DFT results

| Compound | Symmetry | Case | Method | Remark | Result |
|---|---|---|---|---|---|
| YHfNi | #129 | - | HSE06 | doubtful: it includes the strain energy of another functional's geometry | energy of formation -0.33 eV per atom |
| ordered KNaS₀.₅Se₀.₅ | #99 | - | DD-r²SCANH | - | computed widest gap near the Fermi level 4.417 eV; computed gap between filled and empty levels 4.417 eV |
| ordered BeGeP₀.₅Sb₁.₅ | #5 | - | r2SCAN | - | bulk modulus 65 GPa |
| WMo2Se2Te4 | P-6m2 | P substituting for Te (site 2 of 2), 1 in 16 | HSE06 | - | computed widest gap near the Fermi level 0.340 eV; computed gap between filled and empty levels 0.000 eV |
| Ga4PAs2Sb | I-4 | - | PET-OMat-S (machine-learned potential) | - | energy of formation -0.28 eV per atom |
| Ga2Mg3Bi3 | Fmmm | - | r2SCAN | - | energy of formation 0.03 eV per atom |
| V3CrMn | Cmcm | - | r²SCAN-L | - | density of states within about 0.2 eV of the Fermi level 0.686 states/eV per atom |
| Sr₂PtZn₃Ga₄ | #115 | neutral missing Sr atom, relative to the pure elements, supercell of 30 atoms | optB88-vdW | doubtful: it includes the strain energy of another functional's geometry | defect formation energy 3.09 eV |